{"compound": "the reaction BOC(CF3)(CHC(CF3)(O))* → hfac* + B* on Rh(111)", "system": "hfac: hexafluoroacetylacetonate", "method": "harmonic transition-state theory on RPBE//rev-vdW-DF2", "log10 of the rate constant of the forward reaction in s⁻¹ at 200 °C": -4.3, "log10 of the rate constant of the forward reaction in s⁻¹ at 300 °C": -1.3, "log10 of the rate constant of the forward reaction in s⁻¹ at 400 °C": 0.8, "base-10 logarithm of the per-site reverse rate constant in s⁻¹ at 300 °C and unit coverages": 7.1}
{"compound": "the reaction Ru(chd)(CO)3* → Ru(CO)3* + chd* on Ru(0001) precovered with 7.5 O per nm²", "system": "1.59 nm² cell, chd: 1,3-cyclohexadiene", "method": "harmonic transition-state theory on r²SCAN+rVV10//rev-vdW-DF2", "remark": "the same calculation in rev-vdW-DF2 missed its lab check on clean surfaces' barriers; only an estimate, as no saddle converged; may be too fast, as any rise to the separated fragments isn't counted", "log10 of the rate constant of the forward reaction in s⁻¹ at 200 °C": -11.8, "log10 of the rate constant of the forward reaction in s⁻¹ at 300 °C": -6.8, "log10 of the rate constant of the forward reaction in s⁻¹ at 400 °C": -3.3, "log10 of the reactive sticking coefficient at 300 °C, neglecting site blocking by the layer": -1.1}
{"compound": "MoF6* → MoF5* + F* on Mo(110) precovered with 10.7 NH/nm²", "system": "surface cell area 1.12 nm²", "method": "harmonic transition-state theory on rev-vdW-DF2", "remark": "this method missed its lab check on clean surfaces' barriers; DFT didn't follow the whole path; may be too fast, as any rise to the separated fragments isn't counted", "log10 of the rate constant of the forward reaction in s⁻¹ at 200 °C": 2.7, "log10 of the rate constant of the forward reaction in s⁻¹ at 300 °C": 4.1, "log10 of the rate constant of the forward reaction in s⁻¹ at 400 °C": 5.1}
{"compound": "the reaction PF* → F* + P* on Si-terminated MnP-type RhSi(011) (axes b < a < c)", "method": "harmonic transition-state theory on rev-vdW-DF2", "remark": "this method missed its lab check on barriers", "log10 of the rate constant of the forward reaction in s⁻¹ at 200 °C": 8.5, "log10 of the rate constant of the forward reaction in s⁻¹ at 300 °C": 9.2, "log10 of the rate constant of the forward reaction in s⁻¹ at 400 °C": 9.7, "base-10 logarithm of the per-site reverse rate constant in s⁻¹ at 300 °C and unit coverages": -1.0}
{"compound": "the reaction O2* → 2 O* on Ir(111) precovered with 1.9 CH2CHCH2 per nm²", "system": "1.03 nm² cell", "method": "harmonic transition-state theory on r²SCAN+rVV10//rev-vdW-DF2", "remark": "the same calculation in rev-vdW-DF2 missed its lab check on clean surfaces' barriers", "log10 of the rate constant of the forward reaction in s⁻¹ at 200 °C": 11.3, "log10 of the rate constant of the forward reaction in s⁻¹ at 300 °C": 11.6, "log10 of the rate constant of the forward reaction in s⁻¹ at 400 °C": 11.9, "base-10 logarithm of the per-site reverse rate constant in s⁻¹ at 300 °C and unit coverages": -8.8}
{"compound": "reaction RuCl* + H* → Ru* + HCl* on Ru/Si-terminated CsCl-type RuSi(110)", "method": "harmonic transition-state theory on RPBE//rev-vdW-DF2", "200 °C forward rate constant per site at unit coverages, log10(k/s⁻¹)": -2.9, "300 °C forward rate constant per site at unit coverages, log10(k/s⁻¹)": 0.1, "400 °C forward rate constant per site at unit coverages, log10(k/s⁻¹)": 2.3, "base-10 logarithm of the per-site reverse rate constant in s⁻¹ at 300 °C and unit coverages": 13.1}
{"compound": "AlH(CH3)(ads) → Al(CH3)(ads) + H(ads) on Al3Sc(111) with mixed Al/Sc termination", "method": "harmonic transition-state theory on rev-vdW-DF2", "remark": "this method missed its lab check on barriers; no saddle was found on the path", "log10 of the rate constant of the forward reaction in s⁻¹ at 200 °C": 9.5, "log10 of the rate constant of the forward reaction in s⁻¹ at 300 °C": 10.2, "log10 of the rate constant of the forward reaction in s⁻¹ at 400 °C": 10.8, "base-10 logarithm of the per-site reverse rate constant in s⁻¹ at 300 °C and unit coverages": 9.6}
{"compound": "AlF2(ads) → AlF(ads) + F(ads) on NiAl(110) with mixed Al/Ni termination", "method": "harmonic transition-state theory on r²SCAN+rVV10//rev-vdW-DF2", "remark": "the same calculation in rev-vdW-DF2 missed its lab check on barriers", "log10 of the rate constant of the forward reaction in s⁻¹ at 200 °C": 3.1, "log10 of the rate constant of the forward reaction in s⁻¹ at 300 °C": 4.9, "log10 of the rate constant of the forward reaction in s⁻¹ at 400 °C": 6.1, "base-10 logarithm of the per-site reverse rate constant in s⁻¹ at 300 °C and unit coverages": 12.1}
{"compound": "surface decomposition of CH2CHCH* to CHCHCH* + H* on the Al termination of θ-CuAl2(001)", "method": "harmonic transition-state theory on RPBE//rev-vdW-DF2", "log10 of the rate constant of the forward reaction in s⁻¹ at 200 °C": 2.8, "log10 of the rate constant of the forward reaction in s⁻¹ at 300 °C": 4.5, "log10 of the rate constant of the forward reaction in s⁻¹ at 400 °C": 5.8, "base-10 logarithm of the per-site reverse rate constant in s⁻¹ at 300 °C and unit coverages": 5.8}